DFT results

Within r²SCAN, Mn4AlC2As in #187 is found to have a density of states within about 0.4 eV of the Fermi level of 0.445 states/eV per atom, a spin polarisation near the Fermi level of -20.09 % and a largest spin moment on one atom of 2.443 μB. Within optB86b-vdW, CsPbCl2Br in #127 is found to have a hole mass (harmonic mean over directions) of 0.267 m_e. a (100)-oriented RuCo2Ni3Al6 surface in #10 (12.1 Å slab) was studied in HSE06, where its computed band gap equals 0.00 eV. Sn substituting for Zr in CrTi2ZrN4 in P4/mmm (1 in 4) was studied in HSE06 (remark: doubtful), where its net spin moment of the cell equals 8.39 μB.